We ran PBE0-D3(BJ)//ωB97X-D3(BJ) on the gas-phase protolysis Ru(C2H5)Cp(CO)2 + CH3OH → Ru(C2H5)(CH3O)(CO)2 + CpH (remark: the same calculation in ωB97M-V missed its lab check on transition metals' reaction enthalpies) and found that its ΔrH(298 K) is 161.0 kJ mol⁻¹.
When the reaction Co(CO)3(NO) → Co(CO)2(NO)* + CO* on bare Cu(111) (0.88 nm² cell) is calculated with r2SCAN+rVV10 (remark: not checked against measurements), the reaction energy with the products still adsorbed, referenced to the separated reactants is -1.68 eV.
We ran PBEsol on r2SCAN geometries on substitutional Ge on the Ru site in amorphous Ru50Ta50 (average over sites) (remark: not checked against measurements; a learned potential made the glass; only 1 site gave a value; sites were chosen for an easy hop of the host's atom) and found that its impurity–vacancy binding energy with a neighboring V_Ru (positive values mean attraction) is 0.23 eV and its migration barrier into a neighboring Ru vacancy is 0.94 eV.
When Hf adatom on a free-standing 1H-NbS2 monolayer containing a single top-layer S vacancy (adsorbed from above) is calculated with rev-vdW-DF2, the Bader charge of Hf is 1.13 e, the local magnetic moment on the Hf atom from Hirshfeld partitioning is 0.00 Bohr magnetons, the total spin moment of the cell is 0 Bohr magnetons, the nearest-neighbour Hf–S distance is 2.40 Å and the nearest-neighbour Hf–Nb distance is 2.82 Å.
When aluminum-doped TiO2 anatase (4 Al in place of titanium and 2 vacant oxygen sites in 12 formula units) (stress-free C2/c cell, most stable atomic arrangement found, axes from the ideal anatase unit cell (a ≤ b)) is calculated with LDA (remark: not checked against measurements), the lattice parameter a is 3.471 Å, the unit cell parameter b is 3.804 Å, the unit cell parameter c is 9.846 Å, the V_cell/Z is 32.28 Å^3 and the largest departure of a unit-cell angle from 90° is 6.7 degrees.
We ran r2SCAN on HSE06 geometries on substitutional As on the Si site complexed with substitutional Al on the Si site (AsSi–AlSi) in α-quartz silicon(IV) oxide [P3_221] (charge -1, spin 1/2, about C1 symmetry, nucleus: O with 1 Si at 1.61 Å and 1 As at 1.75 Å, 1.75 Å from the atom with the most spin) (remark: this charge is never the stable one; in a test radical the isotropic part was over 25% off the all-electron value) and found that its isotropic part of the ¹⁷O hyperfine tensor is -32.9 MHz and its ¹⁷O dipolar hyperfine coupling T (A∥ = a_iso + 2T) is -7.49 MHz.
When Sn in place of one Si atom 4.2 Å below the Si-terminated MnP-type RhSi(011) surface (axes b < a < c) is calculated with RPBE on rescaled rev-vdW-DF2 geometries (remark: the same calculation in rev-vdW-DF2 missed its lab check on pure metals), the Sn-for-Si substitution energy vs. α-Sn(s) and Si(s) is 1.64 eV.
We ran RPBE//rev-vdW-DF2 on the reaction SiH2N(CH3)2* → N(CH3)2* + SiH2* on Mo(110) (remark: not checked against measurements) and found that its ΔE of reaction with adsorbates at infinite separation is -0.27 eV.
When the product complex (PC) for the ligand exchange WOCl4(g) + Zn(C2H5)2(g) → WO(C2H5)Cl3(g) + Zn(C2H5)Cl(g) (total electron spin 0) is calculated with PBE0-D3(BJ)//ωB97X-D3(BJ) (remark: not checked against measurements), the H − H(separated reactants) at 298 K is -126.0 kJ mol⁻¹.
We ran optB88-vdW//rev-vdW-DF2 on the reaction SiOCH(CH2N(CH3)2)(CH3)* → dmap* + Si* on Ni/Si-terminated NiSi(111) (dmap: 1-dimethylamino-2-propoxide) (remark: not checked against measurements) and found that its ΔE of reaction with adsorbates at infinite separation is -0.23 eV.
We ran PBE0-D3(BJ)/SMD//B3LYP-D4 on the breaking of the silicon–oxygen bond of Si(OH)2F-OSi(OH)3, a cluster mimicking SiO2, by the F⁻ anion with the NH4⁺ cation in water (1 M pre-complexed etchant, +3 explicit H2O, associative route) (remark: this method missed its lab check; the change with temperature is unreliable) and found that its base-10 logarithm of the per-bond Eyring rate in s⁻¹ at 80 °C and a pre-associated etchant concentration of 1 mol L⁻¹ is 3.9.
We ran r2SCAN on a periodically ordered alloy containing 1 Sn_Si per 16 Si lattice sites in elemental silicon (Si) [Fd-3m] (neutral Si15Sn supercell, space group F-43m, uniaxial tension along [111], all other stress components relaxed) and found that its transverse strain perpendicular to the loading direction and to [1-10] at 1% tensile strain is -0.2 %, its transverse strain perpendicular to the loading direction and to [1-10] at 2.5% tensile strain is -0.4 %, its transverse strain perpendicular to the loading direction and to [1-10] at 5% tensile strain is -0.7 %, its transverse strain perpendicular to the loading direction and to [1-10] at 7.5% tensile strain is -1.0 %, its transverse strain perpendicular to the loading direction and to [1-10] at 10% tensile strain is -1.3 % and its transverse strain perpendicular to the loading direction and to [1-10] at 12.5% tensile strain is -1.5 %.
We ran r2SCAN+rVV10 on a shorted capacitor of wurtzite Al0.67Sc0.33N (0001) between Si-ended CoSi2(111) electrodes (8 cation planes thick, ordered alloy with zigzag chains of the rarer cation, fluorite-type CoSi2 strained to fit the film, abrupt single-domain model) (remark: not checked against measurements; an electrode reconstructed) and found that its out-of-plane polarization Pz of the film's central structure, evaluated at zero field with the nonpolar layered hexagonal phase as the reference is 107.2 μC cm⁻², its D at the film center is 107.7 μC cm⁻² and its strain normal to the interface at the film's mid-thickness, taking bulk with the same in-plane lattice as zero is 0.2 %.
When a 4-layer stack of InSe in AbbA BccB CaaC AccA stacking (stacking listed bottom to top, anions in uppercase) is calculated with r2SCAN+rVV10 (remark: not checked against measurements), the proportion of the conduction-band-edge state localised in layer 1 from the bottom is 19 %, the proportion of the conduction-band-edge state localised in layer 2 from the bottom is 30 %, the proportion of the conduction-band-edge state localised in layer 3 from the bottom is 31 % and the proportion of the conduction-band-edge state localised in layer 4 from the bottom is 20 %.
When the gas-phase formation of Ru(SiH3)Cl(CO)3 and HCl from RuCl2(CO)3 and SiH4 by silylation is calculated with transition-state theory with Eckart tunneling on PW6B95-D3(BJ)//ωB97X-D3(BJ) (remark: not checked against measurements), the log10 of the high-pressure-limit rate constant (cm³ molecule⁻¹ s⁻¹) at 100 °C is -14.6, the log10 of the high-pressure-limit rate constant (cm³ molecule⁻¹ s⁻¹) at 200 °C is -14.3, the log10 of the high-pressure-limit rate constant (cm³ molecule⁻¹ s⁻¹) at 300 °C is -14.1 and the log10 of the high-pressure-limit rate constant (cm³ molecule⁻¹ s⁻¹) at 400 °C is -13.9.
When the fluorine-on-oxygen substitutional defect in amorphous indium-gallium-zinc oxide (In:Ga:Zn molar ratio of 2:1:3) (oxygen site, original nearest neighbors: Zn 1.89 Å, In 2.05 Å, In 2.12 Å) is calculated with r2SCAN (remark: a learned potential made the glass; not checked against measurements; one site in one model), the O-vacancy filling reaction energy vs. ½F2 (q_empty = 0, q_filled = +1, EF at CBM, favorable below zero) is -5.21 eV and the O-vacancy filling reaction energy vs. ½F2 (q_empty = +2, q_filled = +1, EF at CBM, favorable below zero) is -4.54 eV.